Computed values

* low-density a-InGaZnO4 (ρ = 5.53 g/cm³), O atom (bonded to 3 In and 1 Zn; 3.23 Å from the defect) at an O vacancy (charge 0; the missing O was bonded to 2 In and 1 Zn; nearest metals In at 1.6 Å, In at 1.9 Å, Zn at 3.4 Å, Zn at 3.4 Å and Zn at 3.5 Å): LAK on r²SCAN geometries (remark: such values missed their lab check; a learned potential made the glass) ¹⁷O quadrupolar coupling constant C_Q -1.26 MHz